Simulation summary

Nitrogen at the oxygen position (NO) in HfZrO4 (space group Pc, #7) (2Hf+2Zr-coordinated O site (mean 2.19 Å), net spin polarization 1 μB in the +4 charge state and 0 μB in the +3 charge state) was studied in DD-r2SCAN (remark: it has rearranged away from the named sites; one charge is never the lowest (negative U); such values missed their lab check), where its vertical photoluminescence energy for electron capture at charge +4 equals 3.32 eV and its Franck-Condon photoionization energy for electron release from charge +3 equals 6.27 eV.
Within r2SCAN, a pair made of a substitutional bismuth dopant and a substitutional gold dopant (BiSi–AuSi) in c-Si (μ_tot(q = 0) = 0 μB, μ_tot(q = -1) = 1 μB) (remark: the spin is unsure; such energies were too low in their lab check) is found to have a vertical photoluminescence energy for electron capture at charge 0 of 0.16 eV, a Franck-Condon photoionization energy for electron release from charge -1 of 0.33 eV, a vertical emission energy for radiative hole capture at charge state -1 of 0.45 eV and a vertical optical ionization energy, hole to the valence band, initial charge state 0 of 0.61 eV.